According to PET-OMat-S (machine-learned potential), Ir4CuGa3(100) surface (I4/mmm, no. 139) (10.6 Å slab) has a surface formation energy of 1.59 J/m^2. According to GGA-PBEsol, Pb_Al in GaAlS2Se (Cm, no. 8) (sublattice concentration 1/6) (remark: doubtful) has a total magnetic moment per cell of 0.213 Bohr magnetons and a largest single-site spin moment (m_max) of 0.044 Bohr magnetons. At the r²SCAN level, Nb_Zr in YSc2ZrSb2 (I4mm, no. 107) (sublattice concentration 1/5) shows a ΔE_sub of 1.44 eV. At the HSE06 level, the (001) surface of Sc3GeS2 (Immm) (5.6 Å film) shows a density of states within about 0.2 eV of the Fermi energy of 0.404 states/eV per atom. At the LDA level, neutral Al_Ni in L21 HfNi2Al (32-site supercell) shows a density of states within about 0.4 eV of the Fermi energy of 0.616 states/eV per atom. At the PET-OMat-S (machine-learned potential) level, the (100) surface of BaCoGe (P4/nmm) (14.0 Å film) shows a surface formation energy of 0.54 J/m^2. According to TPSS, neutral H_i in CaIn2SnO6 (R3, no. 146) (30-site supercell) has a calculated widest gap in the density of states around E_F of 1.632 eV and a calculated HOMO-LUMO energy gap ΔE_HL of 0.000 eV. At the PBEsol+SOC level, Ce2O2S (P-3m1, no. 164) shows a density of states within about 0.2 eV of the Fermi energy of 2.018 states/eV per atom, a largest single-site spin moment (m_max) of 0.809 Bohr magnetons and a largest absolute orbital contribution to an atom's magnetic moment of 0.667 Bohr magnetons. At the B1WC level, neutral Se_i in Cd8Se5Te3 (P3m1, no. 156) (48-site supercell) shows a calculated widest gap in the density of states around E_F of 0.807 eV and a calculated HOMO-LUMO energy gap ΔE_HL of 0.807 eV. According to GGA-PBEsol, CsRbCd2P2 (C2/m, no. 12) (remark: doubtful: the gap is so narrow that the bands may be inverted) has a hole effective mass m_h* harmonically averaged over directions of 0.077 m0. At the LDA level, Ti2HfIr2CoAlGa (I2_12_12_1, no. 24) (remark: doubtful: it includes the strain energy of another functional's geometry) shows a mixing enthalpy with respect to P-4m2 Ti2HfIr2CoAl2 and P-4m2 Ti2HfIr2CoGa2 of 3.371 meV/atom. At the N12 level, Se_Cl in Na2H4BO4Cl (P4/nmm, no. 129) (sublattice concentration 1/4) shows a total magnetic moment per cell of 1.001 Bohr magnetons and a largest single-site spin moment (m_max) of 0.499 Bohr magnetons. According to GGA-PBEsol, Nb2MnPd(110) surface (P4/mmm, no. 123) (4.1 Å slab) has a surface formation energy of 2.31 J/m^2. At the r²SCAN+SOC level, LaIrGe(11-20) surface (P6_3/mmc, no. 194) (4.3 Å slab) (remark: doubtful) shows a workfunction of 3.25 eV. According to r²SCAN, MgCdHg2Te4 (I-42m, no. 121) has an a-axis lattice constant of 6.557 Å and a unit cell dimension c of 13.02 Å. According to HSE06, neutral V_Ni (site 2 of 4) in Ca3LaNi8 (R3m, no. 160) (36-site supercell) has a density of states within about 0.4 eV of the Fermi energy of 0.451 states/eV per atom.